DFT results

Within PBEsol on HSE06 geometries, a N–N defect pair (N(O)–N(O)) in bixbyite indium oxide (charge +2, spin 1, about C2 symmetry, nucleus: In with 5 O at 2.13 to 2.17 Å and 1 N at 2.43 Å, 2.43 Å from the atom with the most spin, mean of 2 alike) (remark: the isotropic part lacks core polarization) is found to have a ¹¹⁵In isotropic hyperfine constant of 176 MHz and a ¹¹⁵In dipolar hyperfine coupling T (A∥ = A_iso + 2T) of 10.2 MHz. Within HSE06, an O–S defect pair (O(P)–S(P)) in zinc-blende indium phosphide (charge +1, spin 1/2, about Cs symmetry, nucleus: In with 4 P at 2.55 to 2.58 Å, 4.39 Å from the atom with the most spin, mean of 2 alike) (remark: this charge is never the stable one; the isotropic part lacks core polarization) is found to have a ¹¹⁵In isotropic hyperfine constant of 105 MHz and a ¹¹⁵In dipolar hyperfine coupling T (A∥ = A_iso + 2T) of 4.50 MHz.